[r2SCAN] TiCuAl2 in P4/mmm: a-axis lattice constant = 2.867 Å, lattice parameter c = 7.027 Å, crystal density = 4.754 g/cc, average nearest-neighbor distance ⟨dNN⟩ = 2.624 Å, average distance from Cu to its 12 nearest neighbors = 2.663 Å
[HSE06] Hf2RuRh in Fm-3m, neutral H interstitial, 32-atom cell, from the pure elements (remark: doubtful: it includes the strain energy of another functional's geometry): defect formation energy = 0.16 eV
[r2SCAN] RaSrHfSnO6 in F-43m, Cs substitutional on Ra, on 1 of 4 sublattice sites: a-axis lattice constant = 8.292 Å, mean dopant-site bond length (CN = 12) = 2.994 Å, relative change in volume per atom = 0.350 %
[HSE06] Th3P4-type trihafnium tetranitride, Cu substitutional on Hf, on 1 of 12 sublattice sites (remark: doubtful: a missing or small moment may come from starting with too little spin, or none): calculated E_LUMO − E_HOMO = 0.000 eV
[PBEsol] NbW in P4/nmm, (001) slab, d_slab = 19.4 Å: mean density of states in a window of roughly ±0.2 eV centred on EF = 0.987 states/eV per atom
[HSE06] ordered Sn0.25Ge0.3125Si0.4375 in P3m1, neutral Si vacancy (site 2 of 7), 48-atom supercell (remark: doubtful): total spin magnetic moment of the cell = 0.000 Bohr magnetons
[DD-r2SCANH] Ba2P7Br in P21/m, neutral P vacancy (site 3 of 5), 40-atom supercell: calculated largest spacing between adjacent energy levels near the Fermi level = 1.193 eV, calculated E_LUMO − E_HOMO = 1.110 eV, total spin magnetic moment of the cell = 1 Bohr magnetons, maximum local spin moment = 0.105 Bohr magnetons
[rVV10] NbSe2ICl in P-1, neutral Se vacancy (site 2 of 2), 30-atom supercell, referenced to the pure elements: defect formation energy = 0.42 eV
[SevenNet-l3i5+D3(BJ) (machine-learned potential)] La2Sn2O7 in Fd-3m, H substituting for O (next to 4 La), 1 in 28: substitutional energy = 4.57 eV
[HSE06] AuAg4 in I4/mmm, (110) slab, d_slab = 4.1 Å: mean density of states in a window of roughly ±0.2 eV centred on EF = 0.310 states/eV per atom
[r2SCAN+SOC] Pd2Sn in Pnma, Au substituting for Sn, 1 in 8: mean density of states in a window of roughly ±0.4 eV centred on EF = 0.313 states/eV per atom
[PET-MAD-S 1.6 (machine-learned potential)] Ta4VRe6Si in Amm2: atomic volume = 15.3 Å3/atom